DFT results

BaCe2S5Zn (I4/mcm), neutral Ba vacancy, 36 atoms per supercell, pure elements as reference | PBEsol | energy of formation 4.29 eV
CuGeU (P-6m2) | optPBE-vdW | N(E) within ~0.2 eV of EF 2.249 states/eV per atom | Fermi-surface average of vF 0.885 10⁵ m/s | degree of spin polarisation around EF 74.70 % | highest spin moment of any atom 2.264 μB
ordered Hf0.75Ti0.25Se2 (R-3m), neutral O interstitial defect, 24 atoms per supercell, pure elements as reference | vdW-DF-cx (remark: doubtful: it includes the strain energy of another functional's geometry) | energy of formation -1.77 eV
AgAu11Ga12Zn6 (P31m) | GAM | N(E) within ~0.4 eV of EF 0.366 states/eV per atom
In2LaPd4 (I4/mmm), (101) surface, 4.4-Å-thick slab | r2SCAN | nearest-neighbor distance averaged over all atoms 2.741 Å | film thickness (nucleus to nucleus) 2.558 Å | minimum interatomic distance 2.691 Å
Br2Cl4GeRb2 (I4/mmm), substitutional Te impurity at the Cl site, 1 in every 16 substituted | PBEsol | substitution energy 2.74 eV
Cs2Mn3Te4 (Ibam), neutral Te vacancy, 36-atom cell | r2SCAN (remark: not the ground state) | calculated max. energy gap near EF 0.910 eV | calculated energy gap between occupied and unoccupied states 0.910 eV
CsAuSe3 (C2/c), (010) surface, 13.1 Å film | HSE06 | specific surface energy 0.10 J/m2